First-principles data

At the r²SCAN level, AlBP2 (R3m, no. 160) (at 1.5 GPa) shows a change in cell volume of -1.333 %.
According to r²SCAN, Sc2HfTaO (P4/mmm) has an average volume per atom of 17 Å3/atom.
According to GW (G₀W₀@r2SCAN), orthorhombic SrZrO3 (Pnma, no. 62) (+2% biaxial strain in the (001) plane) has a theoretical band gap of 5.3 eV.
At the r2SCAN-L level, Mg2CdZnSe4 (Amm2) shows an electron effective mass of 0.17 m0.
At the LAK level, GaScIn2N4 (Cm, no. 8) (+1% biaxial strain in the (100) plane) shows a theoretical band gap of 1.8 eV.
According to LDA, AgBO2 (C2/m) has a directional harmonic mean hole mass ⟨1/mh*⟩⁻¹ of 1.943 m0.
At the M08-SO level, GaAl4As4Bi (I-4m2, no. 119) shows a theoretical band gap of 2.8 eV.
At the rVV10 level, TaVWRu (P4mm) (-4.5% uniaxial strain along [110]) shows an average volume per atom of 15 Å3/atom.
At the HSE level, SrGeN2O8 (C2/m, no. 12) shows a theoretical band gap of 5.1 eV.
According to GGA-PBEsol, SnSi2Ge2O9 (C2, no. 5) has a bulk elastic modulus of 107 GPa.
At the r²SCAN level, NbRuAs (F-43m) shows a formation energy per atom of -0.6 eV per atom.
At the mBEEF level, LaInTe2 (R3m) (-1% uniaxial strain along [11-20]) shows an average volume per atom of 39 Å3/atom.
According to Stillinger-Weber (force field), Cd4S2SeTe (I-42m) (remark: without LO-TO splitting) has an ω_max(Γ) of 365 cm-1.
At the r²SCAN level, LiRhS2 (P-3m1, no. 164) (+4.5% shear strain between [0001] and [1-100]) shows a strain energy per atom of 3.149 meV per atom and a shear stress component of 1.410 GPa.
At the GGA-PBEsol level, NbFe2Ni (P4/mmm, no. 123) (at 2.5 GPa) shows a lowest optical-branch frequency at the BZ center (negative for an imaginary mode) of 183.9 cm-1.
At the r²SCAN level, CsClF6 (R-3) (+0.8% biaxial strain in the (0001) plane) shows a lowest optical-branch frequency at the BZ center (negative for an imaginary mode) of 59.26 cm-1, a direction-averaged optical dielectric constant of 2.396, a n∞ (orientational average) of 1.548 and a ne − no of 0.019.